First-principles data

Formula & Symmetry & Theory & Bulk modulus B$_0$ [GPa] \\
\hline
Ca$_2$Fe$_3$O$_8$ & P$\bar{1}$ & r²SCAN+U & 113 \\